With r2SCAN+rVV10, we obtain for zinc blende Zn0.67Mg0.33O doped with Zr on 2.08% of cation sites, charge-compensated by cation vacancies on 2.08% of cation sites (relaxed lattice parameters and positions (zero stress), one Zn30Mg16ZrO48 SQS, no configurational averaging) an effective coordination number around Zn of 4.0, a mean bond length of zinc atoms of 1.970 angstrom, an effective coordination number around Mg of 4.0, a mean bond length of magnesium atoms of 1.956 angstrom, an effective coordination number around Zr of 3.9 and a mean bond length of zirconium atoms of 1.972 angstrom.
Calculations on layered hexagonal Zn0.67Mg0.33O with In donors on 4.17% of the cation sublattice and compensating metal-site vacancies on 2.08% of it, flat layers imposed (relaxed lattice parameters and positions (zero stress), one Zn29Mg16In2O48 SQS, no configurational averaging) with r2SCAN+rVV10 yield an effective coordination number around Zn of 4.6, a mean bond length of zinc atoms of 2.036 angstrom, an effective coordination number around Mg of 4.7, a mean bond length of magnesium atoms of 2.027 angstrom, an effective coordination number around In of 4.8 and a mean bond length of indium atoms of 2.108 angstrom.
Calculations on ZB ZnO:Li (Li on 4.17% of cation sites, compensating V_O on 2.08% of O sites) (relaxed lattice parameters and positions (zero stress), one Zn46Li2O47 SQS, no configurational averaging) with r2SCAN+rVV10 yield an effective coordination number around Zn of 3.9, a mean bond length of zinc atoms of 1.960 angstrom, an effective coordination number around Li of 3.5, a mean bond length of lithium atoms of 1.911 angstrom, an effective coordination number around O of 4.0 and a mean bond length of oxygen atoms of 1.959 angstrom.
Calculations on Li-doped Zn0.67Mg0.33O in the planar-constrained layered hexagonal phase (8.33% cation substitution, compensating vacancies at 4.17% of O sites) (relaxed lattice parameters and positions (zero stress), one Zn28Mg16Li4O46 SQS, no configurational averaging) with r2SCAN+rVV10 yield an effective coordination number around Zn of 4.6, a mean bond length of zinc atoms of 2.031 angstrom, an effective coordination number around Mg of 4.6, a mean bond length of magnesium atoms of 2.017 angstrom, an effective coordination number around Li of 3.3 and a mean bond length of lithium atoms of 1.947 angstrom.
With r2SCAN+rVV10, we obtain for TiO2:Zn,Ta (rutile, 4 Zn_Ti + 8 Ta_Ti in 12 f.u.) (space group P42/mnm, lowest-energy configuration sampled, fully relaxed at zero pressure) (remark: not checked against measurements) an effective number of nearest neighbors around Zn of 6, a maximum atomic displacement of Zn relative to its ideal position of 0.00 angstrom and a maximum atomic displacement of O relative to its ideal position of 0.11 angstrom.
With r2SCAN+rVV10, we obtain for zinc blende ZnO with Na on 4.17% of the cation sites and In on 4.17% of the cation sites (stress-free, one quasi-random Zn44Na2In2O48 cell) an effective coordination number around Zn of 4.0, a mean bond length of zinc atoms of 1.967 angstrom, an effective coordination number around In of 4.0, a mean bond length of indium atoms of 2.059 angstrom, an effective coordination number around Na of 4.0 and a mean bond length of sodium atoms of 2.185 angstrom.
With r2SCAN+rVV10, we obtain for Na-Sc codoped zincblende ZnO with 8.33% and 8.33% of the cations replaced, respectively (relaxed lattice parameters and positions (zero stress), one Zn40Na4Sc4O48 SQS, no configurational averaging) an effective coordination number around Zn of 3.9, a mean bond length of zinc atoms of 1.967 angstrom, an effective coordination number around Sc of 4.0, a mean bond length of scandium atoms of 1.984 angstrom, an effective coordination number around Na of 4.0 and a mean bond length of sodium atoms of 2.203 angstrom.
With r2SCAN+rVV10, we obtain for layered hexagonal Zn0.67Mg0.33O with Sc donors on 12.5% of the cation sublattice and compensating metal-site vacancies on 6.25% of it, flat layers imposed (relaxed lattice parameters and positions (zero stress), one Zn23Mg16Sc6O48 SQS, no configurational averaging) an effective coordination number around Zn of 4.5, a mean bond length of zinc atoms of 2.031 angstrom, an effective coordination number around Mg of 4.6, a mean bond length of magnesium atoms of 2.025 angstrom, an effective coordination number around Sc of 4.7 and a mean bond length of scandium atoms of 2.036 angstrom.
Calculations on zinc blende ZnO doped with Y on 12.5% of cation sites, charge-compensated by cation vacancies on 6.25% of cation sites (relaxed lattice parameters and positions (zero stress), one Zn39Y6O48 SQS, no configurational averaging) with r2SCAN+rVV10 yield an effective coordination number around Zn of 4.0, a mean bond length of zinc atoms of 1.968 angstrom, an effective coordination number around Y of 4.5, a mean bond length of yttrium atoms of 2.216 angstrom, an effective coordination number around O of 3.6 and a mean bond length of oxygen atoms of 1.986 angstrom.